Calculated properties

[r2SCAN meta-GGA] BiMnSnO6 (space group P42nm): size of the spin moment per manganese atom with spin-orbit interaction included = 2.39 Bohr magnetons
[r²SCAN+U+rVV10] I4 Mn1 Sn1 (space group C2/m): size of the spin moment per manganese atom with spin-orbit interaction included = 4.64 Bohr magnetons
[r2SCAN meta-GGA] Gd1 Ge1 Pt1 (space group Pnma): size of the spin moment per gadolinium atom with spin-orbit interaction included = 7.03 Bohr magnetons
[r²SCAN+rVV10] S1 Se1 Ta1 (space group R3m): size of the spin moment per tantalum atom with spin-orbit interaction included = 0.28 Bohr magnetons, total spin moment M_spin with spin–orbit coupling (SOC) = 0.63 μB per formula unit
[r²SCAN+rVV10] Br6 Ca1 Np1 (space group C2/m): size of the spin moment per neptunium atom with spin-orbit interaction included = 2.81 Bohr magnetons
[r²SCAN+rVV10] CrTeSe (space group C2/m): size of the spin moment per chromium atom with spin-orbit interaction included = 2.77 Bohr magnetons, size of the spin moment per tellurium atom with spin-orbit interaction included = 0.21 Bohr magnetons, size of the spin moment per selenium atom with spin-orbit interaction included = 0.17 Bohr magnetons, total spin moment M_spin with spin–orbit coupling (SOC) = 2.47 μB per formula unit
[r²SCAN+rVV10] Gd2 I2 Si1 (space group P3̄m1): size of the spin moment per gadolinium atom with spin-orbit interaction included = 7.03 Bohr magnetons
[r²SCAN+rVV10] Br1 Pa1 Se1 (space group Pmmn): size of the spin moment per protactinium atom with spin-orbit interaction included = 0.94 Bohr magnetons
[r²SCAN+rVV10] Cl6 Li2 U1 (space group P3̄1c): size of the spin moment per uranium atom with spin-orbit interaction included = 1.71 Bohr magnetons, total spin moment M_spin with spin–orbit coupling (SOC) = 1.85 μB per formula unit
[r²SCAN+U+rVV10] F12 Mn1 Os2 (space group P1̄): size of the spin moment per manganese atom with spin-orbit interaction included = 4.21 Bohr magnetons, size of the spin moment per osmium atom with spin-orbit interaction included = 1.27 Bohr magnetons
[r2SCAN meta-GGA] Ni1 O3 Tl1 (space group Pnma): size of the spin moment per nickel atom with spin-orbit interaction included = 0.97 Bohr magnetons, total spin moment M_spin with spin–orbit coupling (SOC) = 1.00 μB per formula unit
[r²SCAN+U+rVV10] Cl6 Mn1 Pt1 (space group C2): size of the spin moment per manganese atom with spin-orbit interaction included = 4.47 Bohr magnetons, total spin moment M_spin with spin–orbit coupling (SOC) = 5.00 μB per formula unit
[r²SCAN+rVV10] Mn2 Te6 Ti1 (space group C2/m): size of the spin moment per manganese atom with spin-orbit interaction included = 3.61 Bohr magnetons, size of the spin moment per titanium atom with spin-orbit interaction included = 0.20 Bohr magnetons, total spin moment M_spin with spin–orbit coupling (SOC) = 6.48 μB per formula unit
[r²SCAN+U+rVV10] Br6 Co1 Sn1 (space group C2/c): size of the spin moment per cobalt atom with spin-orbit interaction included = 2.66 Bohr magnetons
[r²SCAN+U+rVV10] Mo2 O8 W1 (space group C2/m): size of the spin moment per tungsten atom with spin-orbit interaction included = 0.64 Bohr magnetons
[r²SCAN+rVV10] Co1 Fe1 Te4 (space group P2/m): size of the spin moment per iron atom with spin-orbit interaction included = 2.39 Bohr magnetons